{"compound": "BaSr2Ni", "space_group": "Pnna", "method": "DFT (r2SCAN)", "distance between the nearest strontium and nickel atoms [Å]": 2.98, "distance between the nearest barium and nickel atoms [Å]": 3.01}
{"compound": "Li3Ce2AgS6", "space_group": "#12", "method": "DFT (r2SCAN)", "distance between the nearest lithium and sulfur atoms [Å]": 2.51, "distance between the nearest cerium and sulfur atoms [Å]": 2.57, "distance between the nearest silver and sulfur atoms [Å]": 2.74}
{"compound": "Sr3Sc2IrO9", "space_group": "#164", "method": "DFT (r2SCAN)", "distance between the nearest iridium and oxygen atoms [Å]": 1.92, "distance between the nearest scandium and oxygen atoms [Å]": 2.00, "distance between the nearest strontium and oxygen atoms [Å]": 2.75}
{"compound": "AgScI4", "space_group": "#10", "method": "r²SCAN+rVV10", "distance between the nearest scandium and iodine atoms [Å]": 2.87, "distance between the nearest silver and iodine atoms [Å]": 2.98}
{"compound": "Cs2BaPb4", "space_group": "#63", "method": "DFT (r2SCAN)", "shortest Pb–Pb distance [Å]": 3.15, "distance between the nearest barium and lead atoms [Å]": 3.80, "distance between the nearest cesium and lead atoms [Å]": 3.97}
{"compound": "V4PdPt5", "space_group": "#123", "method": "DFT (r2SCAN)", "distance between the nearest vanadium and platinum atoms [Å]": 2.66, "shortest Pd–Pd distance [Å]": 2.72, "shortest Pt–Pt distance [Å]": 2.72, "shortest V–V distance [Å]": 2.72}
{"compound": "Ti2Rh5GaB2", "space_group": "#127", "method": "DFT (r2SCAN)", "distance between the nearest rhodium and boron atoms [Å]": 2.15, "distance between the nearest rhodium and gallium atoms [Å]": 2.56, "distance between the nearest titanium and boron atoms [Å]": 2.58}
{"compound": "Tl3RhCl7", "space_group": "Cm", "method": "r²SCAN+rVV10", "distance between the nearest rhodium and chlorine atoms [Å]": 2.33, "distance between the nearest thallium and chlorine atoms [Å]": 2.76}
{"compound": "Na4Cr3USe8", "space_group": "R-3m", "method": "DFT (r2SCAN)", "distance between the nearest chromium and selenium atoms [Å]": 2.61, "distance between the nearest uranium and selenium atoms [Å]": 2.81, "distance between the nearest sodium and selenium atoms [Å]": 2.85}
{"compound": "BiAuO3", "space_group": "#57", "method": "DFT (r2SCAN)", "distance between the nearest gold and oxygen atoms [Å]": 1.99, "distance between the nearest bismuth and oxygen atoms [Å]": 2.29}
{"compound": "Ba4YCo3O12", "space_group": "Cm", "method": "r²SCAN+U", "distance between the nearest cobalt and oxygen atoms [Å]": 1.77, "distance between the nearest yttrium and oxygen atoms [Å]": 2.15, "distance between the nearest barium and oxygen atoms [Å]": 2.80}
{"compound": "Rb2CuCr4O14·2H2O", "space_group": "P-1", "method": "DFT (r2SCAN)", "distance between the nearest oxygen and hydrogen atoms [Å]": 0.98, "distance between the nearest chromium and oxygen atoms [Å]": 1.59, "distance between the nearest copper and oxygen atoms [Å]": 1.93, "distance between the nearest rubidium and oxygen atoms [Å]": 2.85}
{"compound": "RbAuSb", "space_group": "#74", "method": "r²SCAN+rVV10", "distance between the nearest gold and antimony atoms [Å]": 2.63, "distance between the nearest rubidium and antimony atoms [Å]": 3.67}
{"compound": "NaPb2ScCl8", "space_group": "#10", "method": "r²SCAN+rVV10", "distance between the nearest scandium and chlorine atoms [Å]": 2.49, "distance between the nearest sodium and chlorine atoms [Å]": 2.75, "distance between the nearest lead and chlorine atoms [Å]": 2.78}
{"compound": "Sc", "space_group": "#166", "method": "DFT (r2SCAN)", "shortest Sc–Sc distance [Å]": 3.28}
{"compound": "CsBiVI6", "space_group": "#149", "method": "r²SCAN+U+rVV10", "distance between the nearest vanadium and iodine atoms [Å]": 2.87, "distance between the nearest bismuth and iodine atoms [Å]": 3.08, "distance between the nearest cesium and iodine atoms [Å]": 3.77}
{"compound": "Mg2CuIn", "space_group": "#139", "method": "DFT (r2SCAN)", "distance between the nearest magnesium and copper atoms [Å]": 2.95, "distance between the nearest magnesium and indium atoms [Å]": 2.95}
{"compound": "Y3Pd2Ga4", "space_group": "C2/m", "method": "DFT (r2SCAN)", "distance between the nearest palladium and gallium atoms [Å]": 2.50, "distance between the nearest yttrium and gallium atoms [Å]": 2.90}
{"compound": "Pr3Cu4Sn4", "space_group": "Immm", "method": "DFT (r2SCAN)", "shortest Cu–Cu distance [Å]": 2.54, "distance between the nearest copper and tin atoms [Å]": 2.66, "distance between the nearest praseodymium and tin atoms [Å]": 3.12}
{"compound": "LiGdRhSb", "space_group": "#216", "method": "DFT (r2SCAN)", "distance between the nearest gadolinium and rhodium atoms [Å]": 2.88, "distance between the nearest lithium and gadolinium atoms [Å]": 2.88, "distance between the nearest lithium and antimony atoms [Å]": 2.88}
{"compound": "Ag4AuZn4", "space_group": "#139", "method": "DFT (r2SCAN)", "shortest Zn–Zn distance [Å]": 2.69, "distance between the nearest silver and zinc atoms [Å]": 2.73, "distance between the nearest gold and zinc atoms [Å]": 2.79}
{"compound": "MgGa12Al7", "space_group": "#148", "method": "DFT (r2SCAN)", "distance between the nearest gallium and aluminum atoms [Å]": 2.59, "distance between the nearest magnesium and gallium atoms [Å]": 2.78}
{"compound": "FeTa2Se6", "space_group": "#12", "method": "r²SCAN+rVV10", "distance between the nearest iron and selenium atoms [Å]": 2.38, "distance between the nearest tantalum and selenium atoms [Å]": 2.61}
{"compound": "Na3PaV2Te6", "space_group": "#12", "method": "r²SCAN+rVV10", "distance between the nearest vanadium and tellurium atoms [Å]": 2.86, "distance between the nearest protactinium and tellurium atoms [Å]": 3.01, "distance between the nearest sodium and tellurium atoms [Å]": 3.10}
{"compound": "LaRhPtP", "space_group": "#129", "method": "DFT (r2SCAN)", "distance between the nearest rhodium and phosphorus atoms [Å]": 2.38, "distance between the nearest platinum and phosphorus atoms [Å]": 2.44, "distance between the nearest lanthanum and platinum atoms [Å]": 3.02}
{"compound": "Rb2CuAgH4", "space_group": "Fddd", "method": "DFT (r2SCAN)", "distance between the nearest copper and hydrogen atoms [Å]": 1.69, "distance between the nearest silver and hydrogen atoms [Å]": 1.94, "distance between the nearest rubidium and hydrogen atoms [Å]": 3.10}
{"compound": "Mn2NiZn", "space_group": "#99", "method": "DFT (r2SCAN)", "distance between the nearest nickel and zinc atoms [Å]": 2.51, "distance between the nearest manganese and nickel atoms [Å]": 2.55, "shortest Mn–Mn distance [Å]": 2.58}
{"compound": "MnRh4Zn5", "space_group": "#12", "method": "DFT (r2SCAN)", "distance between the nearest rhodium and zinc atoms [Å]": 2.52, "distance between the nearest manganese and zinc atoms [Å]": 2.59}
{"compound": "Cs4CeAc3S8", "space_group": "#166", "method": "r²SCAN+rVV10", "distance between the nearest cerium and sulfur atoms [Å]": 2.92, "distance between the nearest actinium and sulfur atoms [Å]": 2.99, "distance between the nearest cesium and sulfur atoms [Å]": 3.53}
{"compound": "Tl2Np2TiSe6", "space_group": "#12", "method": "r²SCAN+rVV10", "distance between the nearest titanium and selenium atoms [Å]": 2.62, "distance between the nearest neptunium and selenium atoms [Å]": 2.89, "distance between the nearest thallium and selenium atoms [Å]": 3.21}
{"compound": "SrBi2HfO6", "space_group": "#146", "method": "DFT (r2SCAN)", "distance between the nearest hafnium and oxygen atoms [Å]": 2.04, "distance between the nearest bismuth and oxygen atoms [Å]": 2.22, "distance between the nearest strontium and oxygen atoms [Å]": 2.41}
{"compound": "C20H28CoN4O12", "space_group": "#2", "method": "r²SCAN+rVV10", "distance between the nearest hydrogen and oxygen atoms [Å]": 0.97, "distance between the nearest nitrogen and hydrogen atoms [Å]": 1.01, "distance between the nearest hydrogen and carbon atoms [Å]": 1.08, "distance between the nearest carbon and oxygen atoms [Å]": 1.24, "distance between the nearest nitrogen and carbon atoms [Å]": 1.33, "shortest C–C distance [Å]": 1.38}